DFT results

- AlNbPtRu [I-4m2]: r2SCAN-L density of states within about 0.2 eV of the Fermi level 0.358 states/eV per atom, mean Fermi velocity 3.001 10⁵ m/s
- In₂La₆NO [Fm-3m], at the lattice parameters of La₆Al₂NO: r2SCAN-L (remark: doubtful) density of states within about 0.2 eV of the Fermi level 0.499 states/eV per atom
- MgScZr₂ [I-4m2]: vdW-DF density of states within about 0.2 eV of the Fermi level 1.204 states/eV per atom, mean Fermi velocity 2.402 10⁵ m/s
- Cr₂Ir [Cmcm], shear strain of +2.25% between the [100] and [010] directions: HISS (remark: doubtful: the cells may differ in a second way, such as a distortion that only some of them made, so their differences needn't come from the stated change) density of states within about 0.2 eV of the Fermi level 0.436 states/eV per atom, energy relative to the unstrained cell -0.981 meV/atom, shear stress 3.031 GPa
- O₄PtRu [Cmmm], P = 2 GPa: HSE06 (remark: doubtful: the run may have ended in a false, metastable or unconverged electronic or spin state) density of states within about 0.2 eV of the Fermi level 0.213 states/eV per atom
- C₂ScTe₂Y₃ [P3m1], at the lattice parameters of Y₃ScC₂Se₂: LDA density of states within about 0.2 eV of the Fermi level 0.161 states/eV per atom
- Nb₈Sn [Fmmm]: rev-vdW-DF2 density of states within about 0.2 eV of the Fermi level 1.035 states/eV per atom
- PdTe [P42/mmc]: r2SCAN density of states within about 0.2 eV of the Fermi level 0.142 states/eV per atom, Drude plasma energy (mean over directions) 2.663 eV, Drude plasma energy (in the basal plane) 2.482 eV, Drude plasma energy (along c) 2.994 eV, resistivity times mean free path, ρλ (mean over directions) 50.68 10⁻¹⁶ Ω m², resistivity times mean free path, ρλ (in the basal plane) 56.00 10⁻¹⁶ Ω m²
- CoCuZnZr [F-43m]: r2SCAN density of states within about 0.2 eV of the Fermi level 0.417 states/eV per atom, mean Fermi velocity 4.075 10⁵ m/s, spin polarisation near the Fermi level 16.33 %, largest spin moment on one atom 1.647 μB
- MoNbTaW [P4mm]: WC density of states within about 0.2 eV of the Fermi level 0.605 states/eV per atom, mean Fermi velocity 7.187 10⁵ m/s
- CuLuSi [P6₃mc]: r2SCAN density of states within about 0.2 eV of the Fermi level 0.189 states/eV per atom
- BiPSc₂ [P6₃/mmc], P = 0.5 GPa: PBEsol density of states within about 0.2 eV of the Fermi level 0.658 states/eV per atom